Simulation summary

We ran r²SCAN on orthorhombic HfCuRbS3 in Cmcm and found that its ΔE_rxn for S(s) loss is 1.71 eV per S atom and its first-stage gravimetric sulfur release capacity is 5.0 %.